With r²SCAN, we obtain for Li3Bi [R3m, No. 160] a net magnetic moment μ of 0.0 μB per atom.

With r²SCAN, we obtain for CrNiRh [Cmcm] an atomic volume of 12 A^3/atom.